## GaAlN2 (space group #8), [010] axis strained by +1%, remaining dimensions unchanged
DFT (LDA) results
mean electron mass: 0.25 electron masses

## InF3 (space group Pnma), on the lattice of BiF3
DFT-PBE results
mean electron mass: 0.44 electron masses

## Cd2TiSnO6 (space group #146), +2% biaxial strain parallel to (0001)
DFT-r2SCAN results
mean electron mass: 0.35 electron masses

## W2MoS6, sheet, +4.8% uniaxial strain along a shortest lattice vector
DFT-PBE results
mean electron mass: 0.35 electron masses

## Cd4Zn4S7Se (space group P3m1)
r2SCAN+D3(BJ) results
mean electron mass: 0.18 electron masses

## Ta3VO10 (space group #6), -0.8% biaxial strain parallel to (001)
DFT-PBE results
mean electron mass: 2.77 electron masses

## Ag3Cl2Br (space group #187)
MS2 results
mean electron mass: 0.26 electron masses

## Mg3ZnSe4 (space group #166)
DFT-r2SCAN results
mean electron mass: 0.28 electron masses

## ZrHfO4 (space group #119)
r2SCAN+rVV10 results
mean electron mass: 0.67 electron masses

## BiTaCl8 (space group P2)
PBE+D3(BJ) results
mean electron mass: 2.39 electron masses

## MgCd3Zn3Se7 (space group #160), +1.5% biaxial strain parallel to (0001)
DFT (LDA) results
mean electron mass: 0.08 electron masses

## SiGe (space group #160)
DFT-PBE results
mean electron mass: 0.28 electron masses

## MoBr6 (space group Im-3m)
DFT (LDA) results
mean electron mass: 1.01 electron masses

## BaIn2Te4, isolated sheet, fixed BaBi2Te4 cell
GLLB-SC results
mean electron mass: 0.34 electron masses

## InAl2Sb3 (space group #1), +3% uniaxial deformation along [001]
r2SCAN+D3(BJ)-ATM results
mean electron mass: 0.17 electron masses

## strontium monoselenide (space group #225), shear strain of +3.6% between the [001] and [110] directions
DFT (LDA) results
remark: doubtful
mean electron mass: 0.36 electron masses